Q: What does DD-RSH-CAM give for Pt substituting for Hg in cinnabar-type HgSe (P3221) (1 in 12)?
A: The calculated widest band gap in the vicinity of the Fermi level is 0.997 eV and the calculated ε(lowest unoccupied) − ε(highest occupied) is 0.997 eV.
In the lab, undoped HgSe (F-43m) shows a band gap of 0.0 eV (zero-gap material).